Calculated properties

| crystal | system | method | remark | activation energy difference relative to bulk diffusion, along the easiest direction [eV] | activation enthalpy of s·δ·D_gb relative to volume diffusion, lowest-energy direction [eV] |
|---|---|---|---|---|---|
| Si diffusion along the coincident-site Cu(111)/Si₃N₄(0001) heterointerface (β-Si₃N₄) | commensurate 9:1 interface supercell, rotated 0°, Si₃N₄ strained -0.3%/-0.3% | GGA-PBEsol | the same calculation in r2SCAN missed its lab check; an idealized interface; may depend on the cell's width | -0.03 | -0.29 |